Simulation summary

compound; space group; functional; V/N [Å3/atom]
Ca2RhAgN; P4/mmm; PBEsol; 18.6